Calculated properties

crystal & space group & system & method & average DOS within approximately ±0.4 eV of the Fermi level [states/eV per atom] \\
\hline
Pd5ZnP & P4/mmm & As substitutional on P, 1 in every 4 substituted & vdW-DF2 & 0.466 \\